First-principles data

r2SCAN run on PdPbI6 [No. 166], biaxially strained by -0.75% in the (0001) plane finished: V/N = 42.2 A^3/atom
r2SCAN run on La3TiAl2O9 [No. 164], biaxially strained by +3% in the (11-20) plane finished: DOS near E_F (about ±0.4 eV) = 0.107 states/eV per atom, near-E_F spin polarization = 77.17 %, max. atomic spin moment m_s = 0.740 Bohr magnetons, half-trace of the in-plane stress tensor (compression negative) = 8.946 GPa
B3LYP run on CI4 [I-42m], +0.8% uniaxial strain along [110] finished: computed minimum direct energy gap = 2.370 eV
MACE-MPA-0 (machine-learned potential) run on PbZn4Se5 [No. 139] (remark: without LO-TO splitting) finished: highest phonon wavenumber at q = 0 (without LO–TO splitting) = 193 cm⁻¹
r2SCAN+D3(BJ) run on ZrSeTe [No. 12], uniaxially strained by -0.8% along [010] finished: DOS near E_F (about ±0.2 eV) = 0.096 states/eV per atom, elastic strain energy = 0.504 meV/atom, applied uniaxial stress (σ > 0 for tension) = -0.648 GPa
r2SCAN+D3(BJ) run on alpha-oxygen [No. 12], initial space group C2/m finished: cell parameter a = 5.755 Å, lattice constant b = 3.363 Å, lattice parameter c = 4.315 Å, calculated density = 1.496 g cm⁻³, average distance from each atom to its closest neighbor = 1.206 Å, conventional unit cell angle β = 121.7 deg; vs measured: density 1.53 g/cm³ (α, crystallographic)
optPBE-vdW run on MgAgZn2Se4 [Ama2] (remark: doubtful: it includes the strain energy of another functional's geometry) finished: formation energy from the elements = -0.63 eV per atom
r2SCAN run on RuPt5 [C2/m], at 16 GPa finished: V/N = 14.3 A^3/atom
TPSS run on NbAu4 [No. 87] finished: DOS near E_F (about ±0.2 eV) = 0.926 states/eV per atom
HISS run on SmCsSe2 [No. 166] finished: V/N = 34.7 A^3/atom
PBEsol run on calcium carbide (CaC2) [No. 2], starting from P-1 structure 1 finished: calculated density = 2.292 g cm⁻³, average distance from each atom to its closest neighbor = 1.691 Å, cell parameter a = 3.825 Å, lattice constant b = 3.848 Å, lattice parameter c = 4.001 Å, shortest distance between calcium and a neighbouring atom = 2.550 Å; vs measured: CaC2 (I4/mmm): density 2.222 g/cm³
LDA run on TiFe4In [No. 216], biaxially strained by +2.4% in the (111) plane (remark: doubtful) finished: DOS near E_F (about ±0.2 eV) = 0.774 states/eV per atom, near-E_F spin polarization = -5.55 %, max. atomic spin moment m_s = 1.644 Bohr magnetons, magnetocrystalline anisotropy energy (positive for an easy axis) = -0.001 meV/atom, E_MCA/V (easy axis positive) = -0.019 MJ/m³, M_orb for the most magnetic atomic species = 0.044 Bohr magnetons
HSE06+BSE run on CsNa2VO4 [No. 121] finished: binding energy of the first direct exciton = 2.498 eV, E_X (lowest bright state) = 3.356 eV, n_BSE(589 nm) = 1.798
PET-OMat-S (machine-learned potential) run on Ca2CuAgNiO2S2 [No. 119] (remark: without LO-TO splitting) finished: highest phonon wavenumber at q = 0 (without LO–TO splitting) = 590 cm⁻¹
MS1 run on SrAu3Ni2 [No. 191] finished: formation energy from the elements = -0.32 eV per atom
LDA run on TiMnSe8 [No. 89] finished: c33 = 131.7 GPa, c44 = 15.84 GPa, isotropic Poisson ratio (VRH) = 0.271, longitudinal sound velocity v_l (polycrystalline) = 4.110 km/s, transverse acoustic velocity v_T in polycrystalline form = 2.302 km/s, θ_D from elastic constants = 280.2 K